Calculated properties

At the DFT (r2SCAN) level, the (0 1 0) surface of Cu6Zn5Al (Cmmm) (12.6 Å thick layer) shows a density of states within about 0.2 eV of the Fermi energy of 0.283 states/eV per atom.
According to DFT (PBEsol), a (10-10) thin film of Zr2NiZn3 (ca. 9 Å thick, in the ordered crystal's own setting) has a density of states within about 0.2 eV of the Fermi energy of 0.930 states/eV per atom, an electron spin polarization in an energy window around EF of 1.65 % and a largest local magnetic moment (spin contribution) of 0.381 Bohr magnetons.
According to r2SCAN+D3(BJ), an isolated sheet of TiTe2 (titanium ditelluride) (R-3m) (4 layers thick) has a density of states within about 0.2 eV of the Fermi energy of 0.406 states/eV per atom.
According to hybrid DFT (HSE06), the (0 0 1) surface of Y3Cu4Si2 (C2/m) (15.3 Å thick layer) (remark: doubtful: the cells may differ in a second way, such as a distortion that only some of them made, so their differences needn't come from the stated change) has a density of states within about 0.2 eV of the Fermi energy of 0.367 states/eV per atom.
At the DFT (PBEsol) level, the (1 0 0) surface of TiV5 (Cmmm) (4.3 Å thick layer) shows a density of states within about 0.2 eV of the Fermi energy of 1.174 states/eV per atom.
According to HSE12, the (11-20) surface of TiNbNi2Zn2 (P-3m1) (8.5 Å thick layer) has a density of states within about 0.2 eV of the Fermi energy of 0.507 states/eV per atom.
According to DFT-LDA, the (1 1 0) surface of CsCl-type LaTl (Pm-3m) (11.1 Å thick layer) has a density of states within about 0.2 eV of the Fermi energy of 0.955 states/eV per atom.
At the DFT (r2SCAN) level, the (1 0 0) surface of Ta4Ir (I4/m) (3.6 Å thick layer) (remark: doubtful) shows a density of states within about 0.2 eV of the Fermi energy of 0.875 states/eV per atom.
At the DFT (r2SCAN) level, the (10-10) surface of YZn2Ga (P63/mmc) (7.4 Å film) shows a density of states within about 0.2 eV of the Fermi energy of 0.441 states/eV per atom.
According to HISS, the (0 0 1) surface of LaRhIn2 (Cmcm) (4.0 Å thick layer) (remark: doubtful) has a density of states within about 0.2 eV of the Fermi energy of 1.166 states/eV per atom.
At the PBEsol+SOC level, FeCo2Pt (P4mm) shows a density of states within about 0.2 eV of the Fermi energy of 0.919 states/eV per atom, a largest local magnetic moment (spin contribution) of 2.665 Bohr magnetons and a highest atom-resolved orbital moment mL in absolute value of 0.066 Bohr magnetons.
At the r2SCAN-L level, an isolated sheet of Ta2WS5Se (Cm) (thickness 1 layer) shows a density of states within about 0.2 eV of the Fermi energy of 0.580 states/eV per atom.
At the DFT (PBEsol) level, a (010) thin film of Ca2AlSi (about 11 Å thick, orientation given in the ordered crystal's axes, with zirconium in place of the outermost calcium) shows a density of states within about 0.2 eV of the Fermi energy of 1.065 states/eV per atom.
According to r2SCAN+SOC, the (0 1 0) surface of ScCuGa2 (Cmcm) (9.6 Å thick layer) has a density of states within about 0.2 eV of the Fermi energy of 0.473 states/eV per atom.
According to DFT (PBEsol), Ag3Cu2 (R-3m) has a density of states within about 0.2 eV of the Fermi energy of 0.277 states/eV per atom, a GH of 36.47 GPa, a modulus of elasticity (Hill average) of 100.2 GPa, an elastic constant C11 of 189.3 GPa, an elastic constant C12 of 107.8 GPa and an elastic constant C13 of 96.35 GPa.
According to hybrid DFT (HSE06), a (0001) thin film of TaAlSi (about 11 Å thick, with germanium in place of the outermost aluminum) has a density of states within about 0.2 eV of the Fermi energy of 0.292 states/eV per atom.